According to PBEsol, YCuAu₂ (space group I4/mmm) has an enthalpy of formation of -0.50 eV/atom.
At the HSE06 level, CrNi₅ (space group P6̄2m) (remark: doubtful) shows an enthalpy of formation of 0.05 eV/atom.
According to r²SCAN, Hf₂CN₄ (space group P3̄m1) has an enthalpy of formation of -1.39 eV/atom.
According to HSE06, MgBe₃Se₄ (space group P4̄3m) (remark: doubtful: it includes the strain energy of another functional's geometry) has an enthalpy of formation of -0.98 eV/atom.